First-principles data

Task: estimate the r2SCAN meta-GGA result for tetragonal La₂Ni₃InGe₄ in No. 115.
Answer: interband ε2 at 3 eV 14 and interband ε2 at 5 eV 11

Task: estimate the r2SCAN+rVV10 result for monoclinic C₆H₄Cl₂MnN₂ in No. 14.
Answer: largest magnetic moment from the spin density integrated over an atomic sphere 4.21 μB and energy of the most stable non-altermagnetic spin configuration with respect to the most stable altermagnetic one -5.1 meV per magnetic atom